DFT results

HSE06+D3 run on N in C2221 (remark: doubtful: two programs disagree under rVV10) finished: atomic volume = 21.2 Å³ per atom
PET-OMat-S (machine-learned potential) run on tetragonal Hf2PdNi3Al2 in P-4m2 (remark: without LO-TO splitting) finished: highest Γ-point phonon frequency = 281 1/cm